{"compound": "cubic Y2O3", "space_group": "Ia-3", "system": "interstitial Co", "method": "r2SCAN", "Bader charge of the Co atom (defect charge +4) [e]": 1.51, "Bader charge of the Co atom (defect charge +3) [e]": 1.27, "Bader charge of the Co atom (defect charge +2) [e]": 1.13, "Bader charge of the Co atom (defect charge +1) [e]": 0.67, "Bader charge of the Co atom (defect charge -1) [e]": -0.29, "Bader charge of the Co atom (defect charge -2) [e]": -0.65}
{"compound": "(110) CoF2", "system": "top Co atom (originally bonded to 5 F) carrying 2 Cl (the surface has 2 F fewer), 1.25 nm² cell", "method": "r2SCAN+rVV10", "remark": "a structure isn't fully relaxed", "Bader charge of the Co atom [e]": 1.42, "total Bader charge of the ligands [e]": -1.23, "outward displacement of the Co atom [Å]": 0.10, "length of the Co atom's shortest bond to the surface [Å]": 2.02, "number of the Co atom's remaining bonds to the surface": 4}
{"compound": "ordered Ga0.875Al0.125As", "space_group": "F-43m", "system": "Co_Ga, an ordered alloy, on the 4a site with 4 As neighbours at a mean 2.46 Å", "method": "r2SCAN", "Bader charge of the Co atom (defect charge 0) [e]": 0.49, "Bader charge of the Co atom (defect charge -1) [e]": 0.53}
{"compound": "ZnInGaO4", "space_group": "R3m", "system": "Co_i", "method": "r2SCAN", "Bader charge of the Co atom (defect charge +3) [e]": 1.35, "Bader charge of the Co atom (defect charge +2) [e]": 1.24, "Bader charge of the Co atom (defect charge +1) [e]": 0.74}